Calculated properties

- Li2Sc2ZrS6 (C2/m): r2SCAN shifted to the HSE06 gap computed offset of the absorption onset above the band gap 0.88 eV, direct absorption edge (α = 10 μm⁻¹) 3.20 eV, direct absorption coefficient at 589 nm 0.00 per μm, ideal solar conversion efficiency of a 0.5 micron thick PV cell without phonon-assisted absorption 2.8 %